Computed values

## SiO2(101) (α-cristobalite, 4.9 single silanols/nm²), band of the O-H stretch of hydrogen-bonded OH bonded to Si (the lower in wavenumber of 2 such; one mode per cell) at the reacting site after the step Ge-O-H* + Hf(NMe2)4 → Ge-O-Hf(NMe2)3* + HNMe2 (earlier: GeCl4 binds at O-H and loses Cl as HCl, then H2O replaces the grafted group's Cl with OH, releasing HCl (three times)), supercell cross-section 1.6 nm²
r2SCAN+rVV10 results
remark: the product may have lower forms
mean length of the stretching bonds: 0.993 Å
Cartesian force constant between the bond's two atoms (along the bond): 35.4 eV/Å²
hydrogen-bond length from H to O: 1.70 Å